First-principles data

Within r²SCAN, BS3Tl [P2_1/c] is found to have a vibrational contribution to the free energy at 50 K of 52 meV/atom, a vibrational contribution to the free energy at 100 K of 46 meV/atom, a vibrational contribution to the free energy at 200 K of 26 meV/atom, a vibrational contribution to the free energy at 298 K of -3 meV/atom, a vibrational contribution to the free energy at 600 K of -129 meV/atom and a vibrational contribution to the free energy at 1000 K of -352 meV/atom.
infinite-layer SrCuO2 [P4/mmm] was studied in r²SCAN, where its vibrational contribution to the free energy at 50 K equals 49 meV/atom, its vibrational contribution to the free energy at 100 K equals 47 meV/atom, its vibrational contribution to the free energy at 200 K equals 36 meV/atom, its vibrational contribution to the free energy at 298 K equals 16 meV/atom, its vibrational contribution to the free energy at 600 K equals -86 meV/atom and its vibrational contribution to the free energy at 1000 K equals -279 meV/atom.